According to SevenNet-0 (machine-learned potential), H incorporated on the O sublattice (HO) (3-fold site) in AlLaGeO5 (space group C2/c) (1 in 20) has a substitution energy of 4.3 eV.
According to HSE06, Sb substituting for Se in Ga2Se2Te (space group I41md) (1 in 12) has a substitution energy of 2.1 eV.
At the PBEsol level, In incorporated on the Pb sublattice (InPb) in Pb2Na2S3 (space group P-1) (1 in 10) shows a substitution energy of 0.6 eV.
According to r2SCAN+D3(BJ)-ATM, Hf incorporated on the In sublattice (HfIn) in chalcopyrite InCuS2 (1 in 8) has a substitution energy of -0.8 eV.